sinoite (disilicon dinitride oxide), O vacancy defect paired with C at the N position, in its lowest form at each charge | r2SCAN (remark: not checked against measurements) | (0/-1) defect level above the top of the valence band 2.06 eV | dε(0/-1)/dP, referenced to the VBM 21 meV/GPa | pressure coefficient of the energy separation from the (0/-1) level up to the CBM 46 meV/GPa
Ga2O3 in the amorphous phase, Ga atom (bonded to 4 O and 1 H; to 4 O without the defect; 1.78 Å from the defect) at interstitial H (charge -1; as H on metal; nearest metals Ga at 1.6 Å, Ga at 1.8 Å, Ga at 2.8 Å, Ga at 2.9 Å and Ga at 3.0 Å) | r2SCAN (remark: not checked against measurements; a learned potential made the glass; usually not the lowest form at this charge; without the cell's charged background, about 0.2 eV higher per unit of positive charge; with the core hole its sign may differ) | initial-state gallium 1s core-electron binding energy minus its mean value in the film without defects -0.34 eV | Ga 1s binding energy shift without final-state effects, relative to the same atom in the absence of the defect -0.25 eV